Computed values

Ir(111) (clean surface), surface Ir atom (bonded to H and 9 Ir, and to Si of the adsorbate; 0.2 Å above the adsorbate-free surface's top heavy atom) beside reacted SiHMe3 (split into C3H9Si (on Ir) and H (on Ir)), surface coverage 0.98 nm⁻²; RPBE ΔSCF on r2SCAN+rVV10 geometries (remark: its lab check passed, but had no case like this; other products may be lower); Ir 4f7/2 core-level binding energy relative to E_F (calibrated against one experimental peak) 60.42 eV; iridium 4f7/2 core-electron binding energy shift (ΔCEBE) from the same level in the substrate -0.39 eV